DFT results

| Formula | Space group | Case | Theory | Remark | net spin magnetization integrated over the cell [Bohr magnetons] | Maximum local spin moment [Bohr magnetons] |
|---|---|---|---|---|---|---|
| tetragonal barium dioxide | #139 | Sc at the Ba position, 12.5% Sc doping | DFT-PBEsol | - | 1 | 0.567 |
| 6H-Ta₂SrBa₃O₉ | - | N at the O position (5-fold site), 1/18 substitution | r²SCAN+D3(BJ)-ATM | - | 1 | 0.712 |
| LiLa2FeO6 | R-3 | Lu substituting for La, 12.5% Lu | LDA+U | not the ground state | 11.99 | 2.735 |
| CuYSe₂ | #156 | neutral H interstitial defect, 36 atoms per supercell | TASK | - | 1 | 0.248 |
| 2H-barium nickel trioxide | - | vanadium at the Ni position, 1/6 substitution | mTASK | - | 1 | 0.417 |
| Ca4Sn3GeN8 | R-3m | neutral Ca vacancy (site 1 of 2), 32-atom cell | DFT-PBEsol | doubtful: the moment doesn't fit the electron count, so bands are partly filled on this k-mesh | 1.109 | 0.086 |
| Al₂AgLiSe₄ | #82 | Sn at the Al position (site 2 of 2), 1/8 substitution | DFT (LDA) | doubtful | 0.000 | 0.000 |
| Li2TiF6 | P-31m | neutral F vacancy, 27-atom cell | DFT (LDA) | doubtful | 0.134 | 0.448 |
| 3R-copper(I) gallium oxide | - | Mn at the Cu position, 7.69% Mn doping | GAM | - | 4.074 | 4.071 |
| Ru₂CaBa₃O₉ | #194 | F at the O position (next to 1 Ru), 1/18 substitution | DFT-PBEsol | not the ground state | 7 | 0.965 |
| Cu₂PtC₆N₈H₆ | #164 | neutral Cu vacancy, 69 atoms per supercell | vdW-DF-C09 | doubtful | 0.270 | 0.160 |
| CoUBa₂O₆ | #225 | Ag at the Co position, 1/4 substitution | DFT (r2SCAN) | - | 9.974 | 2.704 |
| Bi2STeCl2 | P3m1 | O substituting for Cl (site 1 of 2), 1 in 8 | r²SCAN+D3(BJ) | doubtful: the moment doesn't fit the electron count, so bands are partly filled on this k-mesh | 0.778 | 0.431 |
| Na2YInI6 | R3 | neutral Na vacancy (site 1 of 2), 30-atom cell | DFT-PBEsol | doubtful: the moment doesn't fit the electron count, so bands are partly filled on this k-mesh | 0.556 | 0.152 |
| In₆ZnGeN₈ | #6 | neutral In vacancy (site 6 of 6), 32 atoms per supercell | r²SCAN+D3(BJ)-ATM | - | 3 | 0.655 |
| Cs₂SbSnH | #2 | Ti at the Sb position, 1/6 substitution | DFT-PBEsol | doubtful | 3 | 1.927 |